First-principles data

| Formula | Case | Functional | Remark | d_min(Ir–Ir) [Å] | max. Ir-Ir bond distance [Å] | Ir–F(ads) bond length [Å] |
|---|---|---|---|---|---|---|
| Ir(111), with a quarter layer of O in fcc hollows (2×2) | surface Ir atom (bonded to 9 Ir, and to F of the adsorbate; 1.2 Å below the adsorbate-free surface's top heavy atom; one of 2 alike) beside intact adsorbed TaF5, coverage 0.98 per nm² | r²SCAN+rVV10 | a bond of the surface opens | 2.66 | 2.75 | 2.09 |